r2SCAN predicts that NiRhSnTi [I4̄m2] has a site moments (Ti) of 0.22 μB, a site moments (Ni) of 0.57 μB and a site moments (Rh) of 0.20 μB.

r2SCAN+U gives Ca₂FeO₄ [Pbam] a site moments (Fe) of 3.34 μB.

r2SCAN gives FeGe₄Mn₃Y₂ [P4̄m2] a site moments (Y) of -0.04 μB and a site moments (Fe) of 2.68 μB.

r2SCAN gives AlCr₄Se₈ [F4̄3m] a site moments (Cr) of 2.85 μB.